DFT results

With LAK on r²SCAN geometries, we obtain for Zn2SnO4 (P4122) with Ce on 12.5% of the Zn sites (3.1×10²¹ cm⁻³) (periodic array of neutral dopants, site beside 4 O, at the undoped r2SCAN lattice, no spin-orbit coupling) (remark: not checked against measurements) a shift on doping of the fourth-lowest level into which the valence band edge splits (majority spin) of -0.047 eV, a spectral weight of the fourth-lowest level into which the valence band edge splits (majority spin) of 11 %, a shift on doping of the fifth-lowest level into which the valence band edge splits (majority spin) of 0.017 eV and a spectral weight of the fifth-lowest level into which the valence band edge splits (majority spin) of 40 %.
With LAK on r²SCAN geometries, we obtain for 4H-SiC (P63mc) with Te on 0.781% of the C sites (3.8×10²⁰ cm⁻³) (periodic array of neutral dopants, site beside 4 Si (hexagonal), at the undoped r2SCAN lattice, site symmetry m, no spin-orbit coupling) (remark: not checked against measurements; another form is close in energy, and other methods may prefer it) a shift on doping of the fourth-lowest level into which the valence band edge splits of 0.306 eV and a spectral weight of the fourth-lowest level into which the valence band edge splits of 14 %.
Calculations on Zn2SnO4 (P4122) doped with 3.1×10^21 cm^-3 Cl on O sites (6.25% substitution) (periodic array of neutral dopants, site beside 3 Zn and 1 Sn, at the undoped r2SCAN lattice, no spin-orbit coupling) with r2SCAN (remark: not checked against measurements) yield a shift on doping of the fourth-lowest level into which the valence band edge splits of 0.049 eV and a spectral weight of the fourth-lowest level into which the valence band edge splits of 30 %.